Relaxed structures from a DFT study of the reaction O-Si(OEt)3* + H2O → O-Si(OH)(OEt)2* + EtOH (co-reactant's ligand exchange; following O-H* + Si(OEt)4 → O-Si(OEt)3* + EtOH; the grafted Si is bonded to two O of the surface) on hydroxylated monoclinic HfO2(-111), with 2.3 terminal OH and 2.3 bridging OH per nm²

They can include metastable forms and reference structures, such as a clean host or a free molecule. Learned potentials proposed many of the starting structures, and made any amorphous part.

A slab (C6H26Hf36O81Si), relaxed in r2SCAN+rVV10 with the first 45 atoms held:
150
Lattice="11.8704 0 0 -4.9449 11.0328 0 0 0 27.5" pbc="T T F"
H 5.751 0.775 6.004
H 0.148 4.439 6
H 6.411 8.122 6.001
O 6.536 0.742 6.556
O 0.933 4.409 6.553
O 7.196 8.091 6.554
H 7.313 2.317 6.789
H 1.708 5.995 6.787
H -3.897 9.674 6.787
O 7.827 3.063 7.194
O 2.221 6.74 7.193
O -3.384 10.418 7.194
O 10.59 0.437 7.717
O 4.985 4.115 7.717
O -0.62 7.793 7.717
O 4.18 0.523 7.891
O -1.425 4.201 7.891
O 4.84 7.878 7.891
O 1.743 1.992 8.309
Hf 9.5 2.307 8.263
O 8.008 5.67 8.308
Hf 3.895 5.984 8.263
O 2.403 9.348 8.307
Hf -1.71 9.662 8.263
Hf 6.26 0.164 8.485
O 8.253 0.694 8.528
Hf 3.756 2.563 8.468
Hf 0.655 3.841 8.484
O 2.648 4.372 8.528
Hf -1.849 6.241 8.467
Hf 6.92 7.519 8.484
O -2.957 8.05 8.527
Hf 4.416 9.918 8.467
Hf 0.508 0.409 8.787
Hf 6.774 4.087 8.787
Hf 1.168 7.764 8.787
O 5.817 2.115 9.188
O 0.213 5.793 9.187
O 6.478 9.47 9.187
O -0.555 2.245 9.378
O 5.71 5.923 9.378
O 0.105 9.6 9.378
O 8.502 3.201 9.728
O 2.897 6.879 9.728
O -2.708 10.556 9.728
O 3.698 2.762 10.431
O -1.908 6.447 10.437
O 4.361 10.12 10.434
O 6.609 0.144 10.79
O 1.007 3.827 10.786
O 7.282 7.504 10.799
O 0.207 0.295 10.941
O 6.471 3.979 10.937
O 0.865 7.66 10.945
Hf 5.494 1.976 11.291
Hf -0.122 5.663 11.308
Hf 6.153 9.329 11.291
Hf -0.267 2.277 11.538
Hf 6 5.959 11.543
O 4.224 0.414 11.621
O -1.383 4.084 11.609
O 4.885 7.771 11.607
Hf 0.387 9.635 11.588
O 9.626 1.674 11.675
Hf 8.511 3.488 11.749
O 4.021 5.365 11.672
Hf 2.903 7.179 11.748
O -1.588 9.035 11.695
Hf -2.688 10.852 11.751
Hf 8.358 0.117 11.981
Hf 2.756 3.805 11.967
Hf -2.824 7.453 12.011
O 1.774 1.795 12.348
O 8.035 5.463 12.362
O 2.426 9.157 12.358
O 7.228 1.946 12.501
O 1.631 5.635 12.503
O -3.971 9.306 12.516
O 4.557 3.014 12.834
O 5.207 10.345 12.85
O -1.06 6.649 12.868
O -0.275 2.541 13.568
O 5.99 6.232 13.577
O 0.354 9.885 13.623
O 8.801 3.489 13.902
O 3.216 7.198 13.908
O -2.391 10.903 13.949
O 2.427 3.682 14.054
O -3.166 7.323 14.119
O 3.093 11.03 14.081
Hf 1.477 1.698 14.494
Hf 7.743 5.349 14.499
Hf 2.107 9.038 14.502
Hf -3.664 9.316 14.734
O 5.597 1.425 14.778
Hf 7.59 1.931 14.807
Hf 4.5 3.252 14.788
O 0.001 5.048 14.796
Hf 1.994 5.608 14.788
O 6.255 8.761 14.783
Hf 5.133 10.572 14.809
Hf -1.104 6.816 14.906
O 0.226 0.114 14.976
Hf -1.268 3.432 15.04
O 6.513 3.788 14.999
Hf 4.998 7.151 15.035
O 0.918 7.43 14.983
Hf -0.602 10.906 15.15
O 9.663 1.562 15.431
O 4.068 5.266 15.416
O -1.563 8.926 15.403
O 3.262 1.757 15.55
O 9.509 5.239 15.564
O 3.921 9.015 15.567
O 0.426 2.698 16.102
O 6.699 6.399 16.107
O 1.171 10.08 16.076
H 0.951 3.456 16.479
H 7.236 7.113 16.506
H 1.677 10.805 16.517
O 1.753 4.96 16.719
O -3.62 8.783 16.701
O 7.32 1.389 16.757
O -1.176 7.364 17.085
H 2.573 4.903 17.217
Si -2.051 8.849 17.182
O -1.363 10.447 17.155
H 8.124 1.364 17.283
H 2.02 1.505 17.842
H -0.417 5.6 17.764
H 4.492 1.055 17.96
H 1.305 7.384 17.989
C -0.669 6.575 18.184
C 3.758 0.311 18.282
C 2.453 0.956 18.677
C 0.563 7.222 18.77
O -2.197 8.851 18.848
H -1.455 6.452 18.928
H 1.742 0.2 19.012
H 8.353 7.265 19.106
H -0.759 10.765 19.1
H 0.312 8.176 19.234
H 7.671 8.869 19.348
H 2.625 1.656 19.499
H 0.998 6.565 19.528
C -3.3 8.263 19.515
C -2.987 8.168 20.991
H -2.104 7.547 21.159
H -2.784 9.16 21.399
H 8.045 7.732 21.537

A slab (C6H26Hf36O81Si), relaxed in r2SCAN+rVV10 with the first 45 atoms held:
150
Lattice="11.8704 0 0 -4.9449 11.0328 0 0 0 27.5" pbc="T T F"
H 5.751 0.775 6.004
H 0.148 4.439 6
H 6.411 8.122 6.001
O 6.536 0.742 6.556
O 0.933 4.409 6.553
O 7.196 8.091 6.554
H 7.313 2.317 6.789
H 1.708 5.995 6.787
H -3.897 9.674 6.787
O 7.827 3.063 7.194
O 2.221 6.74 7.193
O -3.384 10.418 7.194
O 10.59 0.437 7.717
O 4.985 4.115 7.717
O -0.62 7.793 7.717
O 4.18 0.523 7.891
O -1.425 4.201 7.891
O 4.84 7.878 7.891
O 1.743 1.992 8.309
Hf 9.5 2.307 8.263
O 8.008 5.67 8.308
Hf 3.895 5.984 8.263
O 2.403 9.348 8.307
Hf -1.71 9.662 8.263
Hf 6.26 0.164 8.485
O 8.253 0.694 8.528
Hf 3.756 2.563 8.468
Hf 0.655 3.841 8.484
O 2.648 4.372 8.528
Hf -1.849 6.241 8.467
Hf 6.92 7.519 8.484
O -2.957 8.05 8.527
Hf 4.416 9.918 8.467
Hf 0.508 0.409 8.787
Hf 6.774 4.087 8.787
Hf 1.168 7.764 8.787
O 5.817 2.115 9.188
O 0.213 5.793 9.187
O 6.478 9.47 9.187
O -0.555 2.245 9.378
O 5.71 5.923 9.378
O 0.105 9.6 9.378
O 8.502 3.201 9.728
O 2.897 6.879 9.728
O -2.708 10.556 9.728
O 3.698 2.762 10.431
O -1.908 6.447 10.437
O 4.361 10.121 10.434
O 6.609 0.144 10.79
O 1.007 3.827 10.786
O 7.282 7.504 10.799
O 0.207 0.295 10.941
O 6.471 3.979 10.937
O 0.864 7.66 10.945
Hf 5.494 1.976 11.29
Hf -0.122 5.663 11.308
Hf 6.153 9.33 11.291
Hf -0.267 2.277 11.538
Hf 6 5.959 11.543
O 4.224 0.414 11.62
O -1.384 4.084 11.607
O 4.885 7.77 11.607
Hf 0.387 9.635 11.587
O 9.626 1.674 11.674
Hf 8.512 3.487 11.749
O 4.021 5.365 11.672
Hf 2.903 7.179 11.748
O -1.588 9.035 11.694
Hf -2.688 10.853 11.75
Hf 8.358 0.117 11.981
Hf 2.756 3.805 11.968
Hf -2.824 7.452 12.01
O 1.773 1.795 12.348
O 8.035 5.463 12.361
O 2.426 9.157 12.359
O 7.228 1.946 12.5
O 1.631 5.635 12.504
O -3.971 9.306 12.515
O 4.556 3.014 12.834
O 5.207 10.345 12.85
O -1.059 6.649 12.869
O -0.274 2.543 13.568
O 5.99 6.233 13.577
O 0.354 9.885 13.623
O 8.801 3.489 13.902
O 3.214 7.198 13.909
O -2.39 10.903 13.948
O 2.427 3.682 14.055
O -3.166 7.323 14.118
O 3.093 11.03 14.081
Hf 1.478 1.698 14.494
Hf 7.743 5.349 14.498
Hf 2.107 9.038 14.502
Hf -3.663 9.316 14.731
O 5.598 1.424 14.778
Hf 7.59 1.931 14.807
Hf 4.5 3.251 14.788
O 0.001 5.049 14.797
Hf 1.993 5.608 14.79
O 6.255 8.761 14.781
Hf 5.133 10.572 14.809
Hf -1.105 6.817 14.907
O 0.226 0.114 14.973
Hf -1.268 3.432 15.041
O 6.513 3.788 14.999
Hf 4.998 7.151 15.035
O 0.917 7.43 14.986
Hf -0.602 10.904 15.151
O 9.663 1.562 15.43
O 4.07 5.265 15.415
O -1.566 8.929 15.403
O 3.264 1.755 15.549
O 9.508 5.239 15.563
O 3.921 9.015 15.567
O 0.426 2.697 16.102
O 6.7 6.4 16.107
O 1.172 10.08 16.076
H 0.951 3.454 16.482
H 7.238 7.119 16.498
H 1.679 10.806 16.516
O 1.757 4.96 16.721
O -3.622 8.78 16.696
O 7.322 1.389 16.757
O -1.185 7.364 17.085
H 2.578 4.903 17.216
Si -2.055 8.852 17.188
O -1.354 10.442 17.161
H 8.127 1.363 17.281
H -0.379 5.613 17.741
H 2.244 1.658 17.868
H 4.649 0.96 17.966
H 1.296 7.436 17.996
C -0.659 6.576 18.174
C 3.849 0.286 18.288
C 2.609 1.045 18.691
C 0.555 7.244 18.773
H -1.443 6.418 18.914
H 8.293 7.285 18.864
O -2.219 8.863 18.853
H 1.825 0.352 18.993
H 7.019 9.419 18.996
H -0.719 10.703 19.103
H 0.281 8.186 19.249
H 2.84 1.697 19.537
H 1.003 6.588 19.523
C -3.229 8.108 19.503
C 7.463 8.979 19.889
H -2.783 7.659 20.399
H 6.703 8.387 20.404
H -4.087 9.781 20.556

A slab (C6H26Hf36O81Si), relaxed in r2SCAN+rVV10 with the first 45 atoms held:
150
Lattice="11.8704 0 0 -4.9449 11.0328 0 0 0 27.5" pbc="T T F"
H 5.751 0.775 6.004
H 0.148 4.439 6
H 6.411 8.122 6.001
O 6.536 0.742 6.556
O 0.933 4.409 6.553
O 7.196 8.091 6.554
H 7.313 2.317 6.789
H 1.708 5.995 6.787
H -3.897 9.674 6.787
O 7.827 3.063 7.194
O 2.221 6.74 7.193
O -3.384 10.418 7.194
O 10.59 0.437 7.717
O 4.985 4.115 7.717
O -0.62 7.793 7.717
O 4.18 0.523 7.891
O -1.425 4.201 7.891
O 4.84 7.878 7.891
O 1.743 1.992 8.309
Hf 9.5 2.307 8.263
O 8.008 5.67 8.308
Hf 3.895 5.984 8.263
O 2.403 9.348 8.307
Hf -1.71 9.662 8.263
Hf 6.26 0.164 8.485
O 8.253 0.694 8.528
Hf 3.756 2.563 8.468
Hf 0.655 3.841 8.484
O 2.648 4.372 8.528
Hf -1.849 6.241 8.467
Hf 6.92 7.519 8.484
O -2.957 8.05 8.527
Hf 4.416 9.918 8.467
Hf 0.508 0.409 8.787
Hf 6.774 4.087 8.787
Hf 1.168 7.764 8.787
O 5.817 2.115 9.188
O 0.213 5.793 9.187
O 6.478 9.47 9.187
O -0.555 2.245 9.378
O 5.71 5.923 9.378
O 0.105 9.6 9.378
O 8.502 3.201 9.728
O 2.897 6.879 9.728
O -2.708 10.556 9.728
O 3.698 2.762 10.431
O -1.908 6.447 10.437
O 4.361 10.12 10.434
O 6.609 0.145 10.79
O 1.007 3.827 10.786
O 7.282 7.504 10.799
O 0.207 0.296 10.941
O 6.471 3.979 10.937
O 0.864 7.66 10.945
Hf 5.494 1.976 11.29
Hf -0.122 5.662 11.308
Hf 6.153 9.33 11.291
Hf -0.267 2.277 11.539
Hf 6 5.959 11.543
O 4.224 0.414 11.62
O -1.383 4.084 11.608
O 4.885 7.77 11.607
Hf 0.387 9.635 11.588
O 9.627 1.674 11.675
Hf 8.512 3.488 11.749
O 4.022 5.365 11.672
Hf 2.903 7.179 11.749
O -1.588 9.035 11.695
Hf -2.688 10.853 11.75
Hf 8.358 0.118 11.981
Hf 2.756 3.804 11.968
Hf -2.824 7.452 12.01
O 1.774 1.795 12.349
O 8.035 5.463 12.361
O 2.426 9.157 12.358
O 7.228 1.946 12.501
O 1.631 5.634 12.503
O -3.971 9.307 12.515
O 4.557 3.013 12.835
O 5.207 10.345 12.849
O -1.06 6.649 12.868
O -0.274 2.543 13.569
O 5.991 6.232 13.577
O 0.353 9.885 13.623
O 8.802 3.49 13.903
O 3.217 7.198 13.908
O -2.39 10.903 13.949
O 2.428 3.682 14.056
O -3.169 7.323 14.116
O 3.093 11.031 14.081
Hf 1.478 1.698 14.495
Hf 7.744 5.349 14.498
Hf 2.107 9.038 14.502
Hf -3.662 9.316 14.729
O 5.597 1.423 14.78
Hf 7.59 1.931 14.808
Hf 4.501 3.251 14.789
O 0.002 5.048 14.796
Hf 1.994 5.608 14.79
O 6.255 8.761 14.781
Hf 5.133 10.572 14.809
Hf -1.102 6.819 14.905
O 0.226 0.114 14.973
Hf -1.268 3.434 15.041
O 6.514 3.788 15
Hf 4.998 7.151 15.035
O 0.919 7.43 14.977
Hf -0.603 10.902 15.151
O 9.663 1.562 15.431
O 4.07 5.265 15.416
O -1.57 8.923 15.4
O 3.263 1.755 15.55
O 9.509 5.243 15.564
O 3.922 9.016 15.567
O 0.426 2.698 16.104
O 6.701 6.4 16.108
O 1.171 10.079 16.076
H 0.95 3.455 16.482
H 7.237 7.121 16.498
H 1.68 10.804 16.515
O 1.753 4.965 16.721
O -3.625 8.79 16.699
O 7.322 1.387 16.758
O -1.156 7.372 17.084
H 2.572 4.909 17.221
Si -2.059 8.834 17.19
O -1.359 10.434 17.157
H 8.127 1.361 17.281
H -0.483 5.556 17.712
H 2.324 1.689 17.877
H 4.701 0.904 17.979
C -0.748 6.511 18.17
H 1.253 7.276 18.163
C 3.876 0.256 18.291
C 2.668 1.063 18.699
H -1.593 6.371 18.843
H 7.683 6.918 18.931
C 0.45 7.095 18.878
O -2.215 8.776 18.853
H 1.851 0.41 19.005
H -4.18 9.415 18.996
H -0.717 10.651 19.101
H 0.184 8.03 19.372
H 2.927 1.704 19.545
H 0.812 6.391 19.631
C -3.439 8.841 19.564
C 7.882 7.459 19.859
H 6.945 7.533 20.417
H 8.589 6.879 20.455
H -3.244 9.375 20.501

A slab (C6H26Hf36O81Si), relaxed in r2SCAN+rVV10 with the first 45 atoms held:
150
Lattice="11.8704 0 0 -4.9449 11.0328 0 0 0 27.5" pbc="T T F"
H 5.751 0.775 6.004
H 0.148 4.439 6
H 6.411 8.122 6.001
O 6.536 0.742 6.556
O 0.933 4.409 6.553
O 7.196 8.091 6.554
H 7.313 2.317 6.789
H 1.708 5.995 6.787
H -3.897 9.674 6.787
O 7.827 3.063 7.194
O 2.221 6.74 7.193
O -3.384 10.418 7.194
O 10.59 0.437 7.717
O 4.985 4.115 7.717
O -0.62 7.793 7.717
O 4.18 0.523 7.891
O -1.425 4.201 7.891
O 4.84 7.878 7.891
O 1.743 1.992 8.309
Hf 9.5 2.307 8.263
O 8.008 5.67 8.308
Hf 3.895 5.984 8.263
O 2.403 9.348 8.307
Hf -1.71 9.662 8.263
Hf 6.26 0.164 8.485
O 8.253 0.694 8.528
Hf 3.756 2.563 8.468
Hf 0.655 3.841 8.484
O 2.648 4.372 8.528
Hf -1.849 6.241 8.467
Hf 6.92 7.519 8.484
O -2.957 8.05 8.527
Hf 4.416 9.918 8.467
Hf 0.508 0.409 8.787
Hf 6.774 4.087 8.787
Hf 1.168 7.764 8.787
O 5.817 2.116 9.188
O 0.213 5.793 9.187
O 6.478 9.47 9.187
O -0.556 2.245 9.378
O 5.71 5.923 9.378
O 0.104 9.6 9.378
O 8.502 3.201 9.728
O 2.897 6.879 9.728
O -2.708 10.556 9.728
O 3.697 2.762 10.431
O -1.909 6.447 10.436
O 4.361 10.12 10.434
O 6.609 0.144 10.79
O 1.007 3.826 10.786
O 7.282 7.504 10.799
O 0.207 0.295 10.941
O 6.472 3.98 10.937
O 0.865 7.661 10.945
Hf 5.494 1.976 11.29
Hf -0.122 5.663 11.308
Hf 6.153 9.329 11.291
Hf -0.268 2.277 11.538
Hf 6 5.96 11.543
O 4.224 0.415 11.62
O -1.384 4.084 11.607
O 4.885 7.771 11.608
Hf 0.386 9.635 11.59
O 9.626 1.674 11.674
Hf 8.512 3.487 11.749
O 4.022 5.365 11.672
Hf 2.902 7.179 11.749
O -1.588 9.035 11.695
Hf -2.688 10.852 11.75
Hf 8.357 0.117 11.981
Hf 2.756 3.805 11.968
Hf -2.823 7.452 12.01
O 1.774 1.794 12.349
O 8.036 5.463 12.362
O 2.425 9.157 12.36
O 7.227 1.945 12.501
O 1.631 5.635 12.501
O -3.971 9.306 12.516
O 4.558 3.013 12.834
O 5.206 10.346 12.849
O -1.059 6.648 12.866
O -0.274 2.542 13.568
O 5.991 6.233 13.576
O 0.352 9.89 13.626
O 8.801 3.488 13.901
O 3.216 7.199 13.909
O -2.39 10.9 13.951
O 2.427 3.683 14.054
O -3.161 7.326 14.118
O 3.092 11.03 14.081
Hf 1.475 1.697 14.494
Hf 7.744 5.349 14.498
Hf 2.104 9.038 14.503
Hf -3.663 9.315 14.733
O 5.597 1.425 14.789
Hf 7.591 1.93 14.808
Hf 4.502 3.255 14.787
O 0.002 5.047 14.794
Hf 1.994 5.608 14.79
O 6.255 8.761 14.777
Hf 5.132 10.571 14.808
Hf -1.102 6.815 14.906
O 0.226 0.111 14.977
Hf -1.268 3.432 15.041
O 6.515 3.788 14.999
Hf 4.999 7.152 15.035
O 0.918 7.429 14.978
Hf -0.607 10.908 15.159
O 9.667 1.561 15.427
O 4.07 5.265 15.416
O -1.552 8.928 15.417
O 3.261 1.76 15.543
O 9.509 5.238 15.562
O 3.921 9.016 15.567
O 0.426 2.696 16.102
O 6.701 6.401 16.105
O 1.16 10.072 16.081
H 0.952 3.448 16.486
H 7.241 7.121 16.494
H 1.673 10.79 16.523
O 1.752 4.972 16.721
O -3.626 8.757 16.691
O 7.339 1.384 16.757
O -1.182 7.351 17.079
H 2.569 4.924 17.224
Si -2.059 8.842 17.183
O -1.433 10.474 17.163
H 8.151 1.357 17.271
H -0.509 5.538 17.713
H 3.251 1.355 17.817
C -0.771 6.495 18.167
H 1.223 7.275 18.159
C 3.444 0.382 18.271
H 5.576 0.686 18.448
H -1.614 6.346 18.842
O -2.21 8.824 18.847
H 2.593 0.099 18.886
C 0.427 7.075 18.878
H 8.146 7.398 18.896
H 7.102 9.657 18.976
C 4.728 0.376 19.061
H 0.161 7.998 19.39
C -3.291 8.194 19.515
H -0.025 10.414 19.465
H 0.801 6.358 19.612
H 4.642 1.075 19.896
C 7.503 9.197 19.881
H -2.888 7.724 20.42
H 6.686 8.707 20.416
H -3.959 9.979 20.523

A slab (C6H28Hf36O82Si), relaxed in r2SCAN+rVV10 with the first 45 atoms held:
153
Lattice="11.8704 0 0 -4.9449 11.0328 0 0 0 30" pbc="T T F"
H 5.751 0.775 6.004
H 0.148 4.439 6
H 6.411 8.122 6.001
O 6.536 0.742 6.556
O 0.933 4.409 6.553
O 7.196 8.091 6.554
H 7.313 2.317 6.789
H 1.708 5.995 6.787
H -3.897 9.674 6.787
O 7.827 3.063 7.194
O 2.221 6.74 7.193
O -3.384 10.418 7.194
O 10.59 0.437 7.717
O 4.985 4.115 7.717
O -0.62 7.793 7.717
O 4.18 0.523 7.891
O -1.425 4.201 7.891
O 4.84 7.878 7.891
O 1.743 1.992 8.309
Hf 9.5 2.307 8.263
O 8.008 5.67 8.308
Hf 3.895 5.984 8.263
O 2.403 9.348 8.307
Hf -1.71 9.662 8.263
Hf 6.26 0.164 8.485
O 8.253 0.694 8.528
Hf 3.756 2.563 8.468
Hf 0.655 3.841 8.484
O 2.648 4.372 8.528
Hf -1.849 6.241 8.467
Hf 6.92 7.519 8.484
O -2.957 8.05 8.527
Hf 4.416 9.918 8.467
Hf 0.508 0.409 8.787
Hf 6.774 4.087 8.787
Hf 1.168 7.764 8.787
O 5.817 2.115 9.188
O 0.213 5.793 9.187
O 6.478 9.47 9.187
O -0.555 2.245 9.378
O 5.71 5.923 9.378
O 0.105 9.6 9.378
O 8.502 3.201 9.729
O 2.897 6.879 9.728
O -2.708 10.556 9.728
O 3.703 2.764 10.43
O -1.906 6.454 10.436
O 4.36 10.127 10.438
O 6.619 0.144 10.799
O 1.007 3.832 10.78
O 7.279 7.505 10.804
O 0.207 0.298 10.943
O 6.473 3.977 10.94
O 0.864 7.661 10.946
Hf 5.503 1.974 11.292
Hf -0.122 5.662 11.308
Hf 6.136 9.34 11.308
Hf -0.268 2.28 11.533
Hf 6 5.962 11.54
O 4.229 0.415 11.608
O -1.39 4.088 11.591
O 4.879 7.767 11.605
Hf 0.392 9.638 11.587
O 9.631 1.674 11.689
Hf 8.511 3.484 11.748
O 4.02 5.365 11.668
Hf 2.899 7.177 11.75
O -1.585 9.034 11.695
Hf -2.682 10.858 11.74
Hf 8.377 0.106 12.011
Hf 2.757 3.81 11.96
Hf -2.823 7.451 12.003
O 1.778 1.804 12.33
O 8.037 5.464 12.36
O 2.423 9.156 12.368
O 7.233 1.94 12.516
O 1.622 5.632 12.504
O -3.963 9.307 12.505
O 4.556 3.012 12.835
O -1.066 6.641 12.879
O 5.195 10.316 12.88
O -0.255 2.6 13.554
O 5.988 6.228 13.574
O 0.345 9.881 13.626
O 8.8 3.498 13.9
O 3.199 7.18 13.902
O -2.356 10.919 13.922
O 2.432 3.693 14.05
O -3.172 7.332 14.122
O 3.098 11.024 14.121
Hf 1.49 1.712 14.459
Hf 7.739 5.35 14.491
Hf 2.101 9.029 14.505
Hf -3.662 9.337 14.671
O 0.24 0.136 14.817
O 5.6 1.432 14.785
Hf 7.594 1.935 14.813
Hf 4.501 3.259 14.788
O -0.003 5.059 14.827
Hf 1.987 5.606 14.8
O 6.263 8.754 14.805
Hf -1.114 6.824 14.916
Hf 5.121 10.562 14.908
Hf -1.273 3.443 15.028
O 6.515 3.791 15.004
Hf 4.988 7.151 15.03
O 0.903 7.433 15.007
Hf -0.596 10.918 15.145
O 9.668 1.59 15.439
O 4.065 5.267 15.426
O -1.617 8.951 15.42
O 3.261 1.764 15.546
O 9.501 5.248 15.563
O 3.898 8.962 15.563
O 0.41 2.658 16.11
O 6.688 6.388 16.112
O 1.164 10.076 16.076
H 0.936 3.41 16.494
H 7.215 7.104 16.509
H 1.673 10.801 16.517
O 1.749 4.942 16.729
O -3.684 8.976 16.718
O 7.324 1.378 16.761
O -1.283 7.397 17.098
H 6.689 9.937 17.139
O 5.902 10.539 17.108
H 11.224 0.395 17.193
H 2.574 4.891 17.221
Si -2.098 8.922 17.186
O -1.339 10.478 17.167
H 8.126 1.33 17.288
H -0.483 5.654 17.786
H 2.124 1.589 17.861
H 1.236 7.445 17.932
H 4.576 1.054 17.964
C -0.732 6.635 18.195
C 3.819 0.335 18.291
C 2.539 1.024 18.696
C 0.509 7.304 18.734
O -2.254 8.924 18.854
H 1.808 0.291 19.04
H -1.494 6.514 18.966
H 8.304 7.323 19.068
H -0.713 10.777 19.107
H 0.265 8.272 19.172
H 7.624 8.914 19.395
H 2.739 1.718 19.516
H 0.963 6.676 19.504
C -3.341 8.303 19.515
C -3.005 8.146 20.981
H -2.121 7.519 21.109
H -2.795 9.12 21.426
H 8.034 7.689 21.522

A slab (C6H28Hf36O82Si), relaxed in r2SCAN+rVV10 with the first 45 atoms held:
153
Lattice="11.8704 0 0 -4.9449 11.0328 0 0 0 30" pbc="T T F"
H 5.751 0.775 6.004
H 0.148 4.439 6
H 6.411 8.122 6.001
O 6.536 0.742 6.556
O 0.933 4.409 6.553
O 7.196 8.091 6.554
H 7.313 2.317 6.789
H 1.708 5.995 6.787
H -3.897 9.674 6.787
O 7.827 3.063 7.194
O 2.221 6.74 7.193
O -3.384 10.418 7.194
O 10.59 0.437 7.717
O 4.985 4.115 7.717
O -0.62 7.793 7.717
O 4.18 0.523 7.891
O -1.425 4.201 7.891
O 4.84 7.878 7.891
O 1.743 1.992 8.309
Hf 9.5 2.307 8.263
O 8.008 5.67 8.308
Hf 3.895 5.984 8.263
O 2.403 9.348 8.307
Hf -1.71 9.662 8.263
Hf 6.26 0.164 8.485
O 8.253 0.694 8.528
Hf 3.756 2.563 8.468
Hf 0.655 3.841 8.484
O 2.648 4.372 8.528
Hf -1.849 6.241 8.467
Hf 6.92 7.519 8.484
O -2.957 8.05 8.527
Hf 4.416 9.918 8.467
Hf 0.508 0.409 8.787
Hf 6.774 4.087 8.787
Hf 1.168 7.764 8.787
O 5.817 2.115 9.188
O 0.213 5.793 9.187
O 6.478 9.47 9.187
O -0.555 2.245 9.378
O 5.71 5.923 9.378
O 0.105 9.6 9.378
O 8.502 3.201 9.729
O 2.897 6.879 9.728
O -2.708 10.556 9.728
O 3.695 2.766 10.43
O -1.9 6.451 10.438
O 4.362 10.12 10.43
O 6.608 0.147 10.784
O 1.012 3.831 10.792
O 7.283 7.503 10.805
O 0.206 0.294 10.938
O 6.468 3.984 10.941
O 0.865 7.657 10.948
Hf 5.494 1.976 11.284
Hf -0.117 5.661 11.304
Hf 6.154 9.329 11.288
Hf -0.268 2.278 11.536
O 4.222 0.41 11.608
O -1.381 4.084 11.593
Hf 5.995 5.964 11.58
O 4.882 7.771 11.598
Hf 0.387 9.636 11.583
O 9.631 1.679 11.675
Hf 8.51 3.494 11.746
O 4.015 5.365 11.689
Hf 2.911 7.186 11.748
O -1.584 9.023 11.704
Hf -2.686 10.843 11.748
Hf 8.359 0.127 11.967
Hf 2.756 3.799 11.974
Hf -2.829 7.446 12.01
O 1.772 1.781 12.343
O 2.426 9.165 12.346
O 8.042 5.467 12.355
O 7.226 1.956 12.49
O 1.634 5.644 12.521
O -3.975 9.305 12.516
O 4.539 2.99 12.826
O 5.208 10.345 12.838
O -1.06 6.606 12.882
O -0.261 2.573 13.57
O 5.999 6.244 13.605
O 0.354 9.899 13.618
O 8.816 3.489 13.893
O 3.239 7.243 13.936
O -2.384 10.886 13.948
O 8.043 0.025 14.055
O 2.385 3.657 14.063
O -3.154 7.336 14.113
Hf 1.492 1.683 14.478
Hf 7.729 5.355 14.489
Hf 2.113 9.062 14.484
Hf 2.04 5.628 14.749
Hf -3.674 9.306 14.73
O 5.612 1.401 14.783
Hf 7.594 1.938 14.805
Hf 4.503 3.23 14.776
O 6.24 8.769 14.814
Hf 5.136 10.6 14.793
O 0.049 5.057 14.948
Hf -1.092 6.826 14.902
O 0.917 7.45 14.93
O 0.229 0.117 14.958
Hf -1.27 3.444 15.037
O 6.522 3.772 14.99
O 4.083 5.191 15.246
Hf 4.984 7.172 15.152
Hf -0.597 10.897 15.157
O 9.674 1.585 15.442
O -1.558 8.917 15.431
O 9.518 5.246 15.546
O 3.262 1.733 15.55
O 3.908 9.117 15.567
O 0.428 2.652 16.129
O 6.759 6.381 16.096
O 1.177 10.07 16.085
H 0.975 3.332 16.549
H 7.278 7.088 16.527
H 1.689 10.807 16.503
O -3.628 8.798 16.701
O 7.338 1.366 16.753
O 2.059 5.441 16.822
O -1.196 7.355 17.121
H 3.308 6.337 17.203
O 4.059 7.028 17.194
Si -2.066 8.86 17.196
O -1.334 10.431 17.184
H 8.153 1.34 17.261
H 1.257 5.705 17.279
H 3.657 7.889 17.37
H -0.649 5.513 17.77
H 2.386 1.713 17.894
H 4.742 0.895 17.994
C -0.925 6.474 18.22
C 3.91 0.258 18.312
H 1.039 7.321 18.507
C 2.71 1.077 18.716
H -1.838 6.298 18.79
H 8.119 7.413 18.863
O -2.261 8.867 18.862
H 1.888 0.425 19.007
H 7.03 9.64 18.968
C 0.178 7.015 19.105
H -0.689 10.657 19.127
C -3.34 8.204 19.502
H 2.971 1.71 19.567
H -0.177 7.886 19.654
H 0.503 6.252 19.816
C 7.422 9.169 19.87
H -2.943 7.723 20.406
H 6.608 8.637 20.369
H -4.08 9.944 20.544
